Cd5MgTe6 (space group P2), Cd-site Zn (Zn_Cd) (site 3 of 3), substituted fraction x = 1/10 / DFT-HSE06 / calculated widest gap in the density of states around EF 1.806 eV / calculated energy separation between the highest filled and lowest empty states 1.806 eV
Sr3Li4Ge2N6 (space group C2/m), neutral vacant N site (Va_N) (4-fold site), 45-atom simulation cell / DSH / calculated widest gap in the density of states around EF 2.083 eV / calculated energy separation between the highest filled and lowest empty states 1.335 eV / total spin magnetic moment of the cell 1 μB
GeS2 (space group I-42d), S-site Te (Te_S), doped with 5% tellurium / DFT-HSE06 / calculated widest gap in the density of states around EF 2.973 eV / calculated energy separation between the highest filled and lowest empty states 2.973 eV; vs experimental value: undoped GeS2 (amorphous): optical gap = 3.07 eV (298 K, Tauc gap)
Cu2ZnGeTe4 (space group I-42m), Mn substituting for Ge, 1 in 4 / HISS (remark: doubtful: the moment doesn't fit the electron count, so bands are partly filled on this k-mesh) / calculated widest gap in the density of states around EF 0.270 eV / calculated energy separation between the highest filled and lowest empty states 0.000 eV / total spin magnetic moment of the cell 3.75 μB / maximum atom-resolved spin moment 4.562 μB
Ge9Si5 (space group Cm), neutral Si interstitial (Si_i), 42-atom simulation cell / DFT-HSE06 / calculated widest gap in the density of states around EF 0.917 eV / calculated energy separation between the highest filled and lowest empty states 0.000 eV
MgTe (space group R3m), Mg-site Ca (Ca_Mg) (site 1 of 3), substituted fraction x = 1/21 / DFT-HSE06 / calculated widest gap in the density of states around EF 3.294 eV / calculated energy separation between the highest filled and lowest empty states 3.294 eV; vs experimental value: undoped MgTe (phase not stated): band gap = 3.49 eV
Nb2BiCsO7 (space group Pmc21), O-site S (S_O) (site 4 of 4), doped with 7.14% sulfur / AM05 / calculated widest gap in the density of states around EF 1.343 eV / calculated energy separation between the highest filled and lowest empty states 1.343 eV
NaSr2RuO6 (space group P21/c) / MS-PBEl / calculated widest gap in the density of states around EF 0.366 eV / calculated energy separation between the highest filled and lowest empty states 0.000 eV
ScRa2SbO6 (space group Fm-3m), O-site Se (Se_O), doped with 4.17% selenium / r2SCAN-L / calculated widest gap in the density of states around EF 2.600 eV / calculated energy separation between the highest filled and lowest empty states 2.600 eV
In2GaAl4P7 (space group Imm2), neutral Ga-on-P antisite (next to 4 Al), 28-atom cell / HSEsol (remark: doubtful: the moment doesn't fit the electron count, so bands are partly filled on this k-mesh) / calculated widest gap in the density of states around EF 0.523 eV / calculated energy separation between the highest filled and lowest empty states 0.000 eV / total spin magnetic moment of the cell 1.5 μB / maximum atom-resolved spin moment 0.272 μB
Ga3Sr3Si2SbO14 (space group P321), Ga-site In (In_Ga), substituted fraction x = 1/6 / DFT-HSE06 / calculated widest gap in the density of states around EF 5.290 eV / calculated energy separation between the highest filled and lowest empty states 5.290 eV
Al6Ca4O13 (space group I-43m), O-site S (S_O) (3-fold site), doped with 3.85% sulfur / DFT-HSE06 / calculated widest gap in the density of states around EF 4.863 eV / calculated energy separation between the highest filled and lowest empty states 4.863 eV